Computed values

Cu<sub>2</sub>KScSr<sub>2</sub>Zn<sub>2</sub> in #187 | r2SCAN+rVV10 | bulk modulus K 22 GPa
Ba<sub>2</sub>Cd<sub>3</sub>O<sub>5</sub> in #71 | DFT-r2SCAN | bulk modulus K 102 GPa
AsAu<sub>5</sub>Cu in #123 | DFT-PBEsol | bulk modulus K 137 GPa
N<sub>8</sub>Sc<sub>6</sub>U in #225 | DFT-r2SCAN | bulk modulus K 177 GPa
CuGaNiZn in #216 | DFT-r2SCAN | bulk modulus K 155 GPa
Y3Zr3CoSn2 in P-62m | DFT-r2SCAN | bulk modulus K 78 GPa
Er<sub>2</sub>Ga<sub>3</sub>Pt<sub>9</sub> in #139 | DFT-r2SCAN | bulk modulus K 197 GPa
Mg<sub>24</sub>O<sub>32</sub>PbZn<sub>7</sub> in #221 | DFT-r2SCAN | bulk modulus K 166 GPa